First-principles data

At the r²SCAN level, O on N's site in BN [F-43m] (in its lowest form at each charge) (remark: not checked against measurements) shows a lowest principal value of the elastic dipole (positive if it expands the crystal) (charge -1, Fermi level at the valence band top) of 3.2 eV, a middle principal value of the elastic dipole (positive if it expands the crystal) (charge -1, Fermi level at the valence band top) of 13.6 eV and a highest principal value of the elastic dipole (positive if it expands the crystal) (charge -1, Fermi level at the valence band top) of 17.5 eV.
According to harmonic transition-state theory on optB88-vdW//rev-vdW-DF2, *OH → *H + *O on Rh(111), O precoverage 7.9 atoms/nm² (cell cross-section 1.01 nm^2) (remark: the same calculation in rev-vdW-DF2 missed its lab check on clean surfaces' barriers; the layer rearranges into a higher form than its reference, and a lower one may exist; the search may have missed a lower arrangement of the layer) has a log10 of the forward rate constant in s⁻¹ (200 °C) of -1.3, a log10 of the forward rate constant in s⁻¹ (300 °C) of 1.2, a log10 of the forward rate constant in s⁻¹ (400 °C) of 3.0 and a log10 of the backward rate constant in s⁻¹ (300 °C, per site at unit coverages) of 4.5.
At the HSE06 level, amorphous InGaZnO₄ with one O atom replaced by N (mean over 3 sites with 1 In + 2 Ga + 1 Zn around the replaced O) (remark: a learned potential made the glass; not checked against measurements, and a related check on crystals missed; the RPA puts such levels lower in energy) shows a transition level below conduction band (+1/-1) of 0.92 eV.
According to r²SCAN, Ru [Fm-3m] (in tension along [100], other stresses relaxed) has a distance between the Ru-Ru neighbours that the load stretches most (at 0% tensile strain) of 2.676 Å, a distance between the Ru-Ru neighbours that the load stretches most (at 1% tensile strain) of 2.685 Å, a distance between the Ru-Ru neighbours that the load stretches most (at 2.5% tensile strain) of 2.699 Å and a distance between the Ru-Ru neighbours that the load stretches most (at 5% tensile strain) of 2.725 Å.
According to B2GP-PLYP-D3(BJ)//ωB97X-D3(BJ), the gas-phase dissociation TeCl(NHMe) → TeCl + NHMe (remark: not checked against measurements) has a bond dissociation energy at 0 K of 2.18 eV.
At the ωB97M(2)//PBE0-D3(BJ) level, the gas-phase reaction SiH3(NEt2) → SiH3 + NEt2 (remark: not checked against measurements) shows a bond dissociation enthalpy at 298 K of 373.8 kJ/mol.
At the HSE06 level, C on Si's site next to interstitial Cu in α-quartz SiO2 [P3221] (in its lowest form at each charge) (remark: the supercell may bias an open shell's anisotropy; not checked against measurements) shows a slope of the formation energy with tensile biaxial strain in the (001) plane (charge +2, Fermi level at the valence band top) of 33 meV/%, a slope of the formation energy with tensile strain under uniaxial stress along [100] (charge +2, Fermi level at the valence band top, minimum over orientations) of -7 meV/% and a slope of the formation energy with tensile strain under uniaxial stress along [100] (charge +2, Fermi level at the valence band top, maximum over orientations) of 44 meV/%.
According to r2SCAN+rVV10, the reaction Y* + 3 F* + 2 Al(CH3)3(g) → Y vacancy + YF(CH3)2(g) + 2 AlF(CH3)2(g) at a top Y atom (originally bonded to 3 O and 3 F) on F-covered bixbyite Y₂O₃(111) with 3.1 F atoms per nm² (1.94 nm^2 surface supercell) (remark: this method missed its lab check on which materials etch) has an overall reaction energy per atom removed of 9.90 eV.
At the scalar-relativistic r2SCAN level, an isolated pair of neutral S and Xe atoms (lowest electronic state found) shows a highest occupied orbital energy (2 Å apart) of -5.48 eV, a highest occupied orbital energy (2.2 Å apart) of -5.56 eV, a highest occupied orbital energy (2.4 Å apart) of -5.63 eV, a highest occupied orbital energy (2.6 Å apart) of -5.82 eV, a highest occupied orbital energy (2.8 Å apart) of -5.92 eV and a highest occupied orbital energy (3 Å apart) of -6.04 eV.
At the PBE0-D3(BJ)//ωB97X-D3(BJ) level, the reaction GaFCl(g) → GaF(g) + Cl(g) (remark: not checked against measurements) shows a bond dissociation energy at 0 K of 1.95 eV.
At the r2SCAN on HSE06 geometries level, a H–Ge defect pair (Hᵢ–Ge_Si) in Si-I (charge 0, spin 1/2, about C3v symmetry, nucleus: Si with 4 Si at 2.33 to 2.36 Å, 3.52 Å from the atom with the most spin, mean of 3 alike) (remark: this charge is never the stable one; probably depends on the cell's size; rough, as it's sensitive to the k-mesh; the isotropic part lacks core polarization) shows an isotropic ²⁹Si hyperfine coupling a of -8.73 MHz and an axial ²⁹Si hyperfine coupling b (A∥ = a + 2b) of 0.60 MHz.
According to r2SCAN+rVV10, the reaction [CH3S]* + HfCl4 → Cl* + [CH3S]HfCl3 at a full inhibitor layer of methanethiol (bound by MeSH → CH3S* + ½ H2; 8.1 per nm²), less one molecule per cell, on bare W(110) (1.48 nm² cell) (remark: not checked against measurements; a lower path may exist; the reference layer relaxed to a lower form) has a transition-state energy (relative to the separated reactants) of 0.73 eV and an activation barrier (from the adsorbed state) of 1.17 eV.
At the r²SCAN level, P on O's site in MgO [Fm-3m] (charge -1, atom: Mg with 5 O at 1.98 to 2.19 Å and 1 P at 2.27 Å, 2.3 Å from the defect) shows a Bader charge of Mg (ground state) of 1.64 e and a change in the Bader charge of Mg (from the perfect crystal) of -0.03 e.
At the r²SCAN level, an O atom (bonded to 1 In, 1 Ga and 1 Zn; 2.67 Å from the defect) at interstitial H (charge -1; as a hydroxyl; nearest metals Ga at 2.4 Å, In at 2.7 Å, In at 2.9 Å, Zn at 2.9 Å and In at 3.1 Å) in a-InGaZnO (In:Ga:Zn = 2:1:1) (remark: not checked against measurements; a learned potential made the glass; the structure isn't a minimum in HSE06; it may ionize in a larger cell; metals trap two of the electrons, and in HSE06 such forms are almost never as stable as charge +1; includes a lasting rearrangement of the glass; without the cell's charged background, about 0.2 eV higher per unit of positive charge; with the core hole its sign may differ) shows an initial-state O 1s binding-energy shift (relative to its element's mean in the defect-free film) of -0.47 eV and an initial-state O 1s binding-energy shift (relative to the same atom without the defect) of -0.35 eV.
At the CCSD(T)//ωB97X-D3(BJ) level, the gas-phase dissociative ionization e⁻ + NbO(OMe)2 → NbO(OMe) + OCH3⁺ (rearranged) + 2 e⁻ (remark: not checked against measurements; some of this molecule's thresholds have a large triples correction) shows a thermochemical threshold energy at 0 K of 12.18 eV.
At the r2SCAN ΔSCF level, an In atom (with a share of the trapped electrons; neighbours O at 2.16, 2.20, 2.27 and 2.33 Å; nearest metal In at 2.85 Å; 4.42 Å from the defect) at interstitial H (charge -1; as a hydroxyl; nearest metals In at 2.2 Å, In at 2.4 Å, In at 2.5 Å, In at 3.0 Å and In at 3.4 Å) in amorphous form of In₂O₃ (remark: not checked against measurements; a learned potential made the glass; it may ionize in a larger cell; metals trap two of the electrons, and in HSE06 such forms are almost never as stable as charge +1; without the cell's charged background, about 0.2 eV higher per unit of positive charge) shows a core-level In 3d binding-energy shift (relative to its element's mean in the defect-free film) of -0.40 eV.
According to RPBE//rev-vdW-DF2, the decomposition of chemisorbed or physisorbed CH₃CHCHC(CH₃)O to surface-bound CH₃CCHC(CH₃)O and H on Al/Sc-terminated Al₃Sc(111) (remark: not checked against measurements) has a reaction energy (each species adsorbed separately) of -0.06 eV.
At the rev-vdW-DF2 level, the band of the C-H stretch of CH bonded to two C and Hf (the higher in wavenumber of 2 such; 4 modes per cell) at the reacting site after the step O-H* + Hf(MeCp)2Me(OMe) → O-Hf(MeCp)2(OMe)* + CH4 on surface-hydroxylated α-Al₂O₃(0001) with bridge-bonded OH at an areal density of 15.3 nm⁻² (supercell cross-section 1.4 nm²) (remark: such values missed their lab check in r2SCAN+rVV10; the product may have lower forms) shows a harmonic wavenumber (intensity-weighted mean) of 3137 cm-1.
According to rev-vdW-DF2, an ordered monolayer of the amine C8H19N (R-NH2 → RNH2*, R = octyl) on bare monoclinic ZrO2(-111) (4.51 molecules per nm², 2 per cell) has a number of gauche bonds in the tails of 0 per cell, a mean number of bonds to the surface of 1 per molecule and a mean bond length from the molecule's N to the surface's Zr of 2.46 Å.
According to LAK + Boltzmann transport, NiSi(100)-Si (MnP prototype), flat clean surface (as-cut spacing of 0.87 Å from the top layer to the (Ni) layer below, primitive surface cell) (remark: the same calculation in r2SCAN missed its lab check on pure metals) has a diffuseness 1 - p of electron scattering (share of drift momentum lost, 0 if specular) of 0.330, an added resistivity times thickness per surface of a thick film (averaged over current directions) of 7.81 μΩ cm nm, an added resistivity times thickness per surface of a thick film (current along [010]) of 9.30 μΩ cm nm, an added resistivity times thickness per surface of a thick film (current along [001]) of 6.33 μΩ cm nm, a diffuseness 1 - p of electron scattering (share of drift momentum lost, 0 if specular) (before relaxation) of 0.335 and an added resistivity times thickness per surface of a thick film (if it were fully diffuse) of 23.66 μΩ cm nm.
According to PBEsol, a perovskite cell of 4 SrTiO₃ units with 1 of its strontium atoms replaced by barium ((001) film at -2% biaxial strain, space group Cmm2, pseudocubic axes a ≤ b, single domain at 0 K and fixed strain) (remark: the same calculation in r2SCAN+rVV10 missed its lab check; for one orientation of the dopants; the cell is polar, so this may be a frozen ferroelectric's response; omits the quantum motion that keeps real SrTiO3 non-polar) has a lowest principal static permittivity of 49.2, a middle principal static permittivity of 113 and a highest principal static permittivity of 146.
At the r²SCAN level, an O atom (bonded to 1 In and 2 Ga; 3.67 Å from the defect) at interstitial H (charge -1; as a hydroxyl; nearest metals Zn at 2.2 Å, Ga at 2.5 Å, Ga at 2.7 Å, In at 2.8 Å and Ga at 3.0 Å) in a-InGaZnO (In:Ga:Zn = 1:3:2) (remark: such values missed their lab check; a learned potential made the glass; it may ionize in a larger cell; metals trap two of the electrons, and in HSE06 such forms are almost never as stable as charge +1; includes a lasting rearrangement of the glass) shows a quadrupole coupling C_Q of ¹⁷O of 5.66 MHz and a field-gradient asymmetry η of 0.39.
According to HSE06 ΔSCF on r2SCAN+rVV10 geometries, an O atom (bonded to H and C, and to Ga of the surface) of intact adsorbed MeOH on bare GaAs (110) substrate (adsorbate coverage of 0.74 per nm²) (remark: not checked against measurements) has a core-level O 1s binding-energy shift (relative to O bonded to H and C in gaseous MeOH) of -0.54 eV.
At the B2GP-PLYP-D3(BJ)//ωB97X-D3(BJ) level, the gas-phase dissociative ionization e⁻ + GeMeEt → GeEt + CH3⁺ + 2 e⁻ (remark: not checked against measurements) shows a thermochemical threshold energy at 0 K of 12.46 eV.
According to PBE0-D3(BJ)//ωB97X-D3(BJ), the gas-phase ion-pair formation e⁻ + SnHEt3 → SnHEt2⁻ + C2H5⁺ + e⁻ (remark: not checked against measurements) has a thermochemical threshold energy at 0 K of 9.22 eV.
At the optB86b-vdW on r2SCAN geometries level, Pt migration by the vacancy mechanism in TaSi2 [P6222] (on Si's site, paired with a vacancy of Si, rich limits set by the pure elements or spontaneous vacancies, ignoring other compounds) (remark: the same calculation in r2SCAN missed its lab check; diffusion in real samples may be far faster) shows an activation energy of diffusion with equilibrium vacancies (Ta-rich) of 2.15 eV and an activation energy of diffusion with equilibrium vacancies (Si-rich) of 2.83 eV.
At the ωB97M-V//PBE0-D3(BJ) level, the gas-phase reaction WCl4 → WCl3 + Cl shows a reaction enthalpy at 298 K of 363.6 kJ/mol.
At the optB88-vdW//rev-vdW-DF2 level, Co(CO)₄* dissociation into Co(CO)₃* and CO* on the Co/Si-terminated CoSi(100) surface (remark: the same calculation in rev-vdW-DF2 missed its lab check; it probably has a faster way to split; no saddle was found on the path; a reactant or product has no intact minimum) shows an energy of the proposed path's top relative to the gas-phase reactant of -2.76 eV.
According to rev-vdW-DF2, the band of the Mo-O stretch of O bonded to two Hf and Mo (one mode per cell) at the reacting site after the step MoO2Cl2 → MoO2Cl* + Cl* on adsorbate-free (1̄11) face of monoclinic-phase HfO₂ (supercell cross-section 1.3 nm²) (remark: not checked against measurements; the product may have lower forms) has an infrared intensity (per cell, field normal to the surface) of 38 km/mol.
According to ωB97M-V//ωB97X-D3(BJ), gaseous MoO2(OMe) (name: methoxodioxomolybdenum) has a Mo 4d share of the orbital emptied by vertical ionization of 56 %, a O 2p share of the orbital emptied by vertical ionization of 20 %, a Mo 5s share of the orbital emptied by vertical ionization of 19 %, a share of the orbital emptied by vertical ionization that lies outside the free atoms' occupied shells of 6 % and a root-mean-square radius of the orbital emptied by vertical ionization of 1.4 Å.
At the r2SCAN molecular dynamics level, one impact of a neutral 6.8 eV Xe atom on bare Pt(111) surface (projectile launched 45° from the normal, aimed to miss one top-layer platinum atom by 1.09 Å and another by 1.00 Å, 0 K substrate, depths taken from the highest host atom, negative above it) (remark: one trajectory, not a mean) shows a depth of the projectile (at 118.5 fs) of -1.94 Å, a depth of the projectile (at 142 fs) of -2.01 Å, a depth of the projectile (at 200 fs) of -2.71 Å, a depth of the projectile (at 227.9 fs) of -3.10 Å, a depth of the projectile (at 255.7 fs) of -3.49 Å and a depth of the projectile (at 311.6 fs) of -4.26 Å.
At the r2SCAN+rVV10 level, Ta(NtBu)(NEt2)3 adsorbed on bare Cu(111) (molecular adsorbate, areal density 0.67 nm⁻²) (remark: this method missed its lab check) shows an adsorption energy (negative if bound) of -1.61 eV.